Crystal; Case; Method; Remark; Binding energy (positive if bound) relative to 2 separate atoms of interstitial H 5.1 Å into the GaN (Fermi level at the CBM of GaN) [eV]
N vacancy decorated with 2 H atoms in the interfacial region of Al2SiO5 on GaN(0001); at a depth of 1.5 Å in GaN, measured from interface 1 between its Ga face (0001) and Al2SiO5; HSE06; "one site in one model; its depth differs with its charge; not checked against measurements"; 3.26